DFT results

Task: estimate the PW6B95-D3(BJ)//ωB97X-D3(BJ) result for the product complex of the gas-phase abstraction Ir(MeCp)(chd) + F → Ir(cyclo[C(CH2)CHCHCHCH])(chd) + HF (doublet; chd: 1,3-cyclohexadiene) (remark: not checked against measurements).
Answer: relative enthalpy ΔH at 298 K (isolated reactants taken as zero) -208.6 kJ/mol

Task: estimate the r2SCAN-D4//ωB97X-D3(BJ) result for the reactant complex of the gas-phase oxidative addition Rh(EtCp)(CO) + CH3OH → RhH(CH3O)(EtCp)(CO) (2S+1 = 1) (remark: not checked against measurements).
Answer: relative enthalpy ΔH at 298 K (isolated reactants taken as zero) -86.1 kJ/mol

Q: What does r2SCAN-D4//ωB97X-D3(BJ) give for the reactant complex of the gas-phase protolysis Ni(tmeda)Cl2 + H2O2 → Ni(tmeda)(OOH)Cl + HCl (triplet; tmeda: tetramethylethylenediamine) (remark: not checked against measurements)?
A: The relative enthalpy ΔH at 298 K (isolated reactants taken as zero) is -74.0 kJ/mol.

Task: estimate the r2SCAN-D4//ωB97X-D3(BJ) result for the reactant complex of the gas-phase abstraction Ti(N(CH3)2)2Cl2 + CH3 → Ti(N(CH3)2)2Cl + CH3Cl (S = 1/2) (remark: not checked against measurements).
Answer: relative enthalpy ΔH at 298 K (isolated reactants taken as zero) -5.5 kJ/mol

Q: What does PBE0-D3(BJ)//ωB97X-D3(BJ) give for the reactant-complex minimum on the gas-phase potential energy surface for the oxidative addition CuI + CH₃CH₂I → Cu(C₂H₅)I₂ (2S+1 = 1) (remark: not checked against measurements)?
A: The relative enthalpy ΔH at 298 K (isolated reactants taken as zero) is -112.6 kJ/mol.

Task: estimate the ωB97M-V//ωB97X-D3(BJ) result for the reactant complex of the gas-phase abstraction W((CH3)3CN)2(N(CH3)2)2 + H → W((CH3)3CN)2(CH3NCH2)(N(CH3)2) + H2 (S = 1/2) (remark: not checked against measurements).
Answer: relative enthalpy ΔH at 298 K (isolated reactants taken as zero) -42.2 kJ/mol

Q: What does PW6B95-D3(BJ)//ωB97X-D3(BJ) give for an intermediate of the gas-phase ligand exchange Ru(CH3)Cp(CO)2 + GeH4 → RuHCp(CO)2 + GeH3CH3 (singlet state, reacting bonds present: old Ru–C and new Ru–H only) (remark: not checked against measurements)?
A: The relative enthalpy ΔH at 298 K (isolated reactants taken as zero) is 171.3 kJ/mol.

Task: estimate the PBE0-D3(BJ)//ωB97X-D3(BJ) result for the reactant complex of the gas-phase oxidative addition NbCp(CO)3 + SiH2Cl2 → Nb(SiH2Cl)CpCl(CO)3 (2S+1 = 1) (remark: not checked against measurements).
Answer: relative enthalpy ΔH at 298 K (isolated reactants taken as zero) -113.9 kJ/mol

Q: What does r2SCAN-D4//ωB97X-D3(BJ) give for the reactant complex of the gas-phase ligand exchange Nb(N(CH3)2)5 + AlH(CH3)2 → NbH(N(CH3)2)4 + Al(N(CH3)2)(CH3)2 (2S+1 = 1) (remark: not checked against measurements)?
A: The relative enthalpy ΔH at 298 K (isolated reactants taken as zero) is -81.8 kJ/mol.

Q: What does PBE0-D3(BJ)//ωB97X-D3(BJ) give for the post-reactive complex for Zn(C₂H₅)₂ + Si₂Cl₆ → Zn(SiCl₃)(C₂H₅) + SiCl₃CH₂CH₃ (silylation, gas phase) (2S+1 = 1) (remark: not checked against measurements)?
A: The relative enthalpy ΔH at 298 K (isolated reactants taken as zero) is -105.5 kJ/mol.

Task: estimate the PW6B95-D3(BJ)//ωB97X-D3(BJ) result for the reactant-side complex (gas-phase protolysis, In(CH₃)₃ + PH₃ → In(CH₃)₂(PH₂) + CH₄) (2S+1 = 1) (remark: not checked against measurements).
Answer: relative enthalpy ΔH at 298 K (isolated reactants taken as zero) -24.9 kJ/mol

Q: What does ωB97M-V//ωB97X-D3(BJ) give for the reactant complex of the gas-phase insertion TaH3Cp2 + SiH2 → TaH2(SiH3)Cp2 (2S+1 = 1) (remark: not checked against measurements)?
A: The relative enthalpy ΔH at 298 K (isolated reactants taken as zero) is -100.3 kJ/mol.